DFT results

PET-OMat-S (machine-learned potential) predicts that Ta4Co7RuAl4 (space group P-43m, #215) has an energy of formation of -0.49 eV per atom.
r²SCAN predicts that InYGa (space group P-62m) has an energy of formation of -0.61 eV per atom.
r²SCAN predicts that MgCd3Zn2Te6 (space group Cm, #8) has an energy of formation of -0.63 eV per atom.
PET-OMAD-S (machine-learned potential) predicts that AgInBi (space group F-43m, #216) has an energy of formation of 0.02 eV per atom.
HSE06 gives corundum-type V2O3 (space group R-3c) (remark: doubtful: it includes the strain energy of another functional's geometry) an energy of formation of -2.76 eV per atom. Measurements on V2O3 (R-3c) find a formation enthalpy of -1218 kJ/mol, or -2.525 eV/atom (trigonal).
HSE06 predicts that AuSn5Sb4 (space group I4/mmm, #139) (remark: doubtful: it includes the strain energy of another functional's geometry) has an energy of formation of 0.04 eV per atom.
r²SCAN predicts that MgZn4CdHg4Se4Te6 (space group P1) has an energy of formation of -0.51 eV per atom.
rVV10 gives TaSn2S3Se3 (space group P3m1, #156) an energy of formation of -0.52 eV per atom.
BEEF-vdW predicts that Zr4SnSe10 (space group C2/m, #12) (remark: doubtful: it includes the strain energy of another functional's geometry) has an energy of formation of -1.11 eV per atom.
SevenNet-0+D3(BJ) (machine-learned potential) gives a sheet of In2Ga2S3Se (space group Cm) (1 layer) an energy of formation of -0.57 eV per atom.
MACE-MPA-0 (machine-learned potential) gives TiS2 (space group P63mc) (remark: doubtful: it includes the strain energy of another functional's geometry) an energy of formation of -1.27 eV per atom. As measured, TiS2 (hexagonal, P-3m1) has a formation enthalpy of -407.1 kJ/mol (298 K).
OFR2 predicts that Sc3Ni4Ge2Si2 (space group Immm, #71) (remark: doubtful: it includes the strain energy of another functional's geometry) has an energy of formation of -0.85 eV per atom.
PET-OMat-S (machine-learned potential) predicts that Co2Ni2GeSi3 (space group Fmm2) (remark: doubtful: it relaxed to a cell whose proportions differ from the given one's by over 8%) has an energy of formation of -0.35 eV per atom.
HSE06 predicts that Cs2GeSeTe (space group P21/m) (remark: doubtful: it includes the strain energy of another functional's geometry) has an energy of formation of -0.81 eV per atom.
rev-vdW-DF2 gives SnSiTe3 (space group P-31m, #162) an energy of formation of -0.15 eV per atom.
r²SCAN+rVV10 predicts that a two-dimensional crystal of CrMnSe4 (space group P2/m, #10) (1 layer thick) has an energy of formation of -0.61 eV per atom.